First-principles data

Calculations on boron monoselenide (BSe) [R3m] with HSE06+D3 yield a CBM effective mass of 0.36 mₑ.